Simulation summary

According to r2SCAN, Ni6GeTe2 (I4mm) has a net spin moment (with spin-orbit coupling) of 0.59 μB per formula unit.